{"compound": "Si2N2O", "system": "recoiling O atom, sinoite structure, axes c < b < a, bonded to 2 Si, 200-atom cell at 0 K, kicked along [-0.39 1 -0.21], 48° from pointing at a bonded neighbour, on a line that passes 0.6 Å from the N atom 2.6 Å ahead, one trajectory after a recoil of 22.6 eV", "method": "HSE06 on r2SCAN geometries", "remark": "not checked against measurements", "excess energy of the relaxed damaged cell over the undamaged cell [eV]": 9.33}
{"compound": "SiO2", "system": "recoiling Si atom, α-quartz structure, bonded to 4 O, 180-atom cell at 0 K, kicked about 3° off [0001], 42° from pointing at a bonded neighbour, on a line that passes 0.9 Å from the O atom 4.3 Å ahead", "method": "r2SCAN molecular dynamics", "remark": "not checked against measurements", "stored energy of the relaxed damage for a recoil energy of 46.9 eV [eV]": 17.69, "stored energy of the relaxed damage for a recoil energy of 51.4 eV [eV]": 18.76}